DFT results

According to DFT-PBEsol, LaRuGe3 [I4mm] has a density of states within about 0.2 eV of the Fermi level of 0.386 states/eV per atom, a Drude plasma energy (mean over directions) of 3.949 eV, a Drude plasma energy (in the basal plane) of 3.477 eV, a Drude plasma energy (along c) of 4.753 eV, a resistivity times mean free path, ρλ (mean over directions) of 18.01 10⁻¹⁶ Ω m² and a resistivity times mean free path, ρλ (in the basal plane) of 23.09 10⁻¹⁶ Ω m².

At the DFT-PBEsol level, Nb2PtAl3 [Cmmm] (+2% biaxial strain in the (001) plane) shows a density of states within about 0.2 eV of the Fermi level of 0.420 states/eV per atom, an energy relative to the unstrained cell of 9.675 meV/atom and a mean in-plane stress, positive in tension of 4.350 GPa.

At the WC level, CGe3 [No. 115] shows a density of states within about 0.2 eV of the Fermi level of 0.118 states/eV per atom.

At the hybrid DFT (HSE06) level, AlGa2 [No. 12] shows a density of states within about 0.2 eV of the Fermi level of 0.306 states/eV per atom and a mean Fermi velocity of 13.94 10⁵ m/s.